DFT results

La2NiCuGe2 (space group P-6m2), (11-20) surface, 8.3 Å film by r²SCAN+rVV10 -> surface energy 1.53 J/m2
CaMgAu₂ (space group R3̄m, no. 166), (112̄0) slab, film thickness 7.0 Å by mBEEF (remark: doubtful: it includes the strain energy of another functional's geometry) -> surface energy 0.83 J/m2
TaRu₂In (space group Fm3̄m, no. 225), (110) slab, film thickness 8.9 Å by WC (remark: doubtful: it includes the strain energy of another functional's geometry) -> surface energy 2.38 J/m2
HfPtPd₂ (space group I4/mmm, no. 139), (100) slab, film thickness 7.9 Å by HSE12s (remark: doubtful: it includes the strain energy of another functional's geometry) -> surface energy 1.95 J/m2
PdNi₂Ge₂ (space group Pm, no. 6), (010) slab, film thickness 12.9 Å by HSE06 (remark: doubtful: it includes the strain energy of another functional's geometry) -> surface energy 1.49 J/m2
WRhPtNi (space group I4̄m2, no. 119), (100) slab, film thickness 9.5 Å by vdW-DF (remark: doubtful: it includes the strain energy of another functional's geometry) -> surface energy 2.52 J/m2
RhAl₃S₆ (space group R3̄, no. 148), (112̄0) slab, film thickness 9.0 Å by SevenNet-l3i5+D3(BJ) (machine-learned potential) -> surface energy 0.82 J/m2
BaPb₃ (space group R3̄m, no. 166), (0001) slab, film thickness 5.7 Å by LDA (remark: doubtful: it includes the strain energy of another functional's geometry) -> surface energy 0.47 J/m2
Mg₄ZnGa (space group P4/mmm, no. 123), (110) slab, film thickness 11.5 Å by rMS-RPBEl (remark: doubtful: it includes the strain energy of another functional's geometry) -> surface energy 0.73 J/m2
PtAu2 (space group P-3m1), (11-20) surface, 7.1 Å film by GAM (remark: doubtful: it includes the strain energy of another functional's geometry) -> surface energy 1.03 J/m2
Al5PAsSb3 (space group Imm2), (010) surface, 6.3 Å film by PBEsol -> surface energy 0.73 J/m2
RbMgMnCl₆ (space group C2, no. 5), (100) slab, film thickness 9.8 Å by PBEsol -> surface energy 0.15 J/m2
Mg2CdZnSe4 (space group P3m1), (11-20) surface, 8.3 Å film by r²SCAN -> surface energy 0.40 J/m2
HfWSi (space group Pnma, no. 62), (100) slab, film thickness 3.4 Å by PBEsol -> surface energy 3.09 J/m2
CdZnS₂ (space group Pna2₁, no. 33), (110) slab, film thickness 10.3 Å by HISS (remark: doubtful: it includes the strain energy of another functional's geometry) -> surface energy 0.73 J/m2
MgZr₃ (space group R3̄m, no. 166), (112̄0) slab, film thickness 12.7 Å by r²SCAN -> surface energy 1.55 J/m2